vdW-DF2 predicts that pyridine on clean Pd(111) (associative (non-dissociative) adsorption at 0.95 nm⁻²) has a shortest N-Pd bond length between adsorbate and surface of 2.21 angstrom.